| formula | space group | system | method | result |
|---|---|---|---|---|
| hexagonal NiAgS₂ | P6₃/mmc | (0001)-plane biaxial strain: +1.5% | PBEsol | 589 nm reflectivity 51.49 %; optical constant n at 589 nm 2.776; optical extinction coefficient at a wavelength of 589 nm 2.938; optical constant n at 193 nm 1.562; optical extinction coefficient at a wavelength of 193 nm 0.946 |
| hexagonal Zr₄GeCdC₂ | P-6m2 | - | PBEsol | 589 nm reflectivity 50.87 %; optical constant n at 589 nm 2.616; optical extinction coefficient at a wavelength of 589 nm 2.867; optical constant n at 193 nm 1.720; optical extinction coefficient at a wavelength of 193 nm 2.295 |
| monoclinic Sn₃TiSSe₇ | Pm | (001)-plane biaxial strain: -0.8% | r2SCAN+D3(BJ) | 589 nm reflectivity 29.97 %; optical constant n at 589 nm 3.163; optical extinction coefficient at a wavelength of 589 nm 0.858; optical constant n at 193 nm 2.020; optical extinction coefficient at a wavelength of 193 nm 2.308 |
| tetragonal Ga₃Co₂Mn | P4/mmm | - | PBEsol | 589 nm reflectivity 49.48 %; optical constant n at 193 nm 2.231; optical extinction coefficient at a wavelength of 193 nm 3.208 |